r2SCAN meta-GGA predicts that Sr3CaS4 in P4/mmm has a direction-averaged hole mass m_h (harmonic mean) of 0.561 mₑ.

N12 predicts that Bi4Sb2Se9 in C2/m has a direction-averaged hole mass m_h (harmonic mean) of 0.675 mₑ.

optPBE-vdW gives Ga2SiSe in I-42d, #122 a direction-averaged hole mass m_h (harmonic mean) of 0.158 mₑ.

r2SCAN meta-GGA gives K3NbO2S2 in Fmm2 a direction-averaged hole mass m_h (harmonic mean) of 1.891 mₑ.

DFT (PBEsol) gives K2HgGeSe4 in I-42m, #121 (remark: doubtful) a direction-averaged hole mass m_h (harmonic mean) of 0.999 mₑ.

DFT (PBEsol) predicts that BaTaNO2 in Imma, #74 has a direction-averaged hole mass m_h (harmonic mean) of 0.249 mₑ and a median energy of optical excitations of 4.165 eV.

r²SCAN+D3(BJ) gives a 2D sheet of ordered MoSSe0.5Te0.5 in C2/m, #12 (thickness of 3 layers) a direction-averaged hole mass m_h (harmonic mean) of 1.002 mₑ.

DFT-LDA predicts that SrBa2PbTe4 in P2/m has a direction-averaged hole mass m_h (harmonic mean) of 0.533 mₑ.

HSE06 hybrid DFT gives a sheet of CrAlSe3 in P21/m (2 layers) a direction-averaged hole mass m_h (harmonic mean) of 0.452 mₑ and a maximum spin magnetic moment on a single atom of 3.143 μB.

DFT (PBEsol) gives PdTl2BrCl5 in I4mm, #107 a direction-averaged hole mass m_h (harmonic mean) of 1.035 mₑ, a highest zone-center phonon frequency of the computed cell of 342.7 cm^-1, a G_VRH of 9.05 GPa, a Hill-averaged Young's modulus of 23.69 GPa, a polycrystalline Poisson's ratio ν (Hill average) of 0.308 and a longitudinal acoustic velocity (polycrystalline average) of 2.420 km/s.

vdW-DF-cx gives a 2D sheet of WMo2S5Te in Cm, #8 (1-layer) a direction-averaged hole mass m_h (harmonic mean) of 2.747 mₑ.

r²SCAN+rVV10 gives ordered In0.75Al0.25As in Fmm2, #42 a direction-averaged hole mass m_h (harmonic mean) of 0.120 mₑ.

r2SCAN meta-GGA predicts that LiAgCuTaTe4 in P222, #16 (remark: doubtful) has a direction-averaged hole mass m_h (harmonic mean) of 0.608 mₑ.

OFR2 predicts that Ba2Hf3O8 in C2/m, #12 (remark: doubtful) has a direction-averaged hole mass m_h (harmonic mean) of 2.805 mₑ.

DFT (PBEsol) gives Cs2CuAuBr6 in I4/mmm, #139 a direction-averaged hole mass m_h (harmonic mean) of 0.261 mₑ, a G_VRH of 8.43 GPa, a Hill-averaged Young's modulus of 21.50 GPa, a C11 of 31.36 GPa and a C12 of 14.47 GPa.

DFT (PBEsol) predicts that BeCd4SSe4 in R3m, #160 has a direction-averaged hole mass m_h (harmonic mean) of 0.238 mₑ.

r²SCAN+rVV10 predicts that Cr2MnZnF8 in C2/m, #12 (remark: not the ground state; doubtful) has a direction-averaged hole mass m_h (harmonic mean) of 6.525 mₑ.

MS-PBEl gives Pb3Cd2S5 in C2/m a direction-averaged hole mass m_h (harmonic mean) of 0.282 mₑ.

LAK gives Mg6Te5Se in C2/m, #12 (remark: doubtful) a direction-averaged hole mass m_h (harmonic mean) of 0.589 mₑ.

r2SCAN meta-GGA gives Mg2Zn4SeS4Te in Cm a direction-averaged hole mass m_h (harmonic mean) of 0.408 mₑ and an E_mix (ref. Mg2Zn4Se5Te and Mg2Zn4S5Te, both Cm) of -8.607 meV atom⁻¹.

DFT (PBEsol) gives HfGe6C7 in Imm2, #44 a direction-averaged hole mass m_h (harmonic mean) of 0.537 mₑ.

r²SCAN+D3(BJ) gives ZrSe2I2 in C2/m, #12 a direction-averaged hole mass m_h (harmonic mean) of 1.545 mₑ.

r2SCAN meta-GGA gives Ga4Si2SeS in I-4 (remark: doubtful) a direction-averaged hole mass m_h (harmonic mean) of 0.240 mₑ.

rVV10 predicts that a 2D sheet of Sn3S4Se2 in R3, #146 (thickness of 3 layers) has a direction-averaged hole mass m_h (harmonic mean) of 0.575 mₑ.

rVV10 gives a 2D sheet of Hf2PtS3Se3 in Cm, #8 (1-layer) a direction-averaged hole mass m_h (harmonic mean) of 0.279 mₑ.

rVV10 predicts that a 2D sheet of NiCl2 (nickel chloride) in P63mc, #186 (1-layer) has a direction-averaged hole mass m_h (harmonic mean) of 0.885 mₑ and a maximum spin magnetic moment on a single atom of 1.490 μB.

rVV10 gives a 2D sheet of ScInTe3 in Cmc21, #36 (1-layer) a direction-averaged hole mass m_h (harmonic mean) of 0.219 mₑ.

DFT-LDA predicts that ordered Cd0.2Hg0.2Zn0.6S in Pm, #6 has a direction-averaged hole mass m_h (harmonic mean) of 0.346 mₑ.

HSE06 hybrid DFT gives RbSeS2 in P1 a direction-averaged hole mass m_h (harmonic mean) of 0.968 mₑ.

r²SCAN+D3(BJ)-ATM gives WMoSSe3 in P21/m a direction-averaged hole mass m_h (harmonic mean) of 0.895 mₑ.

r²SCAN+rVV10 predicts that ordered SrPb2O2Br0.5Cl1.5 in P1, #1 has a direction-averaged hole mass m_h (harmonic mean) of 2.675 mₑ and an E_mix (ref. SrPb2O2Cl2 and SrPb2O2Br2, both C2/m) of 0.832 meV atom⁻¹.

r2SCAN meta-GGA gives YGaSe2 in R-3m, #166 a direction-averaged hole mass m_h (harmonic mean) of 0.213 mₑ.